[HSE06 ΔSCF on r2SCAN+rVV10 geometries] hydroxylated wurtzite ZnO(0001) with a bridging OH density of 5.6 × 10¹⁴ cm⁻², Cl atom (in ClHOSn; bonded to Sn) of the adsorbed product of the step O-SnCl3* + H2O → O-SnCl2(OH)* + HCl (earlier: SnCl4 binds at O-H and loses Cl as HCl), θ = 0.92 nm⁻² (remark: not checked against measurements; the slab has an unscreened polarization field; the product may have lower forms; less sure, as electrons probably drifted into a level that the hole pulls down): Cl 2p3/2 binding energy minus that of Cl bonded to Sn in gaseous SnCl4 = -3.97 eV
[PBEsol ΔSCF on r2SCAN+rVV10 geometries] bare (10-10) face of AlN, Cl atom (bonded to Si; one of 4 alike) of intact adsorbed Si2Cl6, θ = 1.08 nm⁻² (remark: not checked against measurements; at best metastable, as a reacted form is lower): Cl 2p3/2 binding energy minus that of Cl bonded to Si in gaseous Si2Cl6 = -0.63 eV
[r2SCAN ΔSCF on r2SCAN+rVV10 geometries] bare TiN(100), Cl atom (bonded to Ti of the surface) of the adsorbed product of the step BCl3 → BCl2* + Cl*, coverage 0.86 per nm² (remark: not checked against measurements; the product may have lower forms): ΔBE(Cl 2p3/2) vs. Cl bonded to B in BCl3(g) (adsorbate-free surface work function Φ added) = -6.14 eV, Cl 2p3/2 BE shift, initial-state part (adsorbate-free surface WF added, reference: Cl bonded to B in gas-phase BCl3) = -3.42 eV, Cl 2p3/2 BE shift due to final-state effects, referenced to Cl bound to B in BCl3 vapor (WF of the adsorbate-free surface added to the BE) = -2.72 eV
[r2SCAN ΔSCF on r2SCAN+rVV10 geometries] hydroxyl-covered anatase TiO2(001) with a terminal OH density of 4.7 × 10¹⁴ cm⁻², Cl atom (bonded to Si) of intact adsorbed SiHCl3, θ = 0.78 nm⁻² (remark: not checked against measurements; the real surface's full reconstruction is left out): Cl 2p3/2 binding energy minus that of Cl bonded to Si in gaseous SiHCl3 = -1.46 eV, Cl 2p3/2 CLS in the initial-state approximation, relative to Cl bonded to Si in isolated SiHCl3 molecules = -0.17 eV, final-state effect on the Cl 2p3/2 core-electron binding energy shift from Cl bonded to Si in gaseous SiHCl3 = -1.29 eV
[RPBE ΔSCF on r2SCAN+rVV10 geometries] bare cubic TaN(100), distorted, Cl atom (bonded to Ta of the surface) of reacted InCl3 (split into Cl2In (on Ta) and Cl (on Ta)), coverage 0.65 per nm² (remark: not checked against measurements; the thin slab distorts; the surface is metastable, as it has a lower form; the slab is probably too thin, so it may be 0.4 eV off; other products may be lower): ΔBE(Cl 2p3/2) vs. Cl bonded to In in InCl3(g) (adsorbate-free surface work function Φ added) = -4.25 eV
[PBEsol ΔSCF on r2SCAN+rVV10 geometries] Mo(110)-(2×1)-O (θ = 1/2, 3-fold hollow sites), Cl atom (bonded to W; Cl-W 2.27 Å; one of 2 alike) of intact adsorbed WCl5, θ = 0.89 nm⁻² (remark: not checked against measurements; partly dissociated, with a bond stretched by over 18%; at best metastable, as a reacted form is lower; may include a change of magnetic state): ΔBE(Cl 2p3/2) vs. Cl bonded to H in HCl(g) (adsorbate-free surface work function Φ added) = -4.04 eV
[r2SCAN ΔSCF on r2SCAN+rVV10 geometries] β-Si3N4(10-10) termination carrying 4.5 NH2 + 4.5 NH per nm², Cl atom (bonded to Al; accepting 2 H bonds from N) of intact adsorbed AlMe2Cl, θ = 0.76 nm⁻² (remark: not checked against measurements): ΔEB(Cl 2p3/2) relative to gaseous Me2AlCl, Cl bonded to Al = -2.16 eV, initial-state part of the Cl 2p3/2 shift (relative to Cl bonded to Al in gaseous AlMe2Cl) = -0.97 eV, final-state (screening) part of the Cl 2p3/2 shift (relative to Cl bonded to Al in gaseous AlMe2Cl) = -1.19 eV
[HSE06 ΔSCF on r2SCAN+rVV10 geometries] pristine monoclinic ZrO2(-111), Cl atom (bonded to Ta, and to Zr of the surface; one of 2 alike) of intact adsorbed TaCl5, θ = 0.75 nm⁻² (remark: not checked against measurements): ΔBE Cl 2p3/2 vs. gaseous TaCl5 reference averaged over 5 Cl atoms bonded to Ta = -2.09 eV
[r2SCAN ΔSCF on r2SCAN+rVV10 geometries] bare (10-10) face of GaN, Cl atom (bonded to Ga of the surface) of reacted SiCl4 (split into Cl3Si (on Ga and N) and Cl (on Ga)), θ = 1.01 nm⁻² (remark: not checked against measurements; other products may be lower): Cl 2p3/2 binding energy minus that of Cl bonded to Si in gaseous SiCl4 = -3.38 eV, Cl 2p3/2 CLS in the initial-state approximation, relative to Cl bonded to Si in isolated SiCl4 molecules = -1.65 eV, final-state effect on the Cl 2p3/2 core-electron binding energy shift from Cl bonded to Si in gaseous SiCl4 = -1.73 eV
[HSE06 ΔSCF on r2SCAN+rVV10 geometries] bare, unpassivated amorphous HfO2, Cl atom (bonded to Hf of the surface) of reacted SiMe3Cl (split into C3H9Si (on O) and Cl (on Hf)), θ = 0.84 nm⁻² (remark: not checked against measurements; one small patch, and a learned potential made the glass; other products may be lower): Cl 2p3/2 XPS chemical shift from Cl bound to Si in gas-phase chlorotrimethylsilane (TMSCl) = -1.72 eV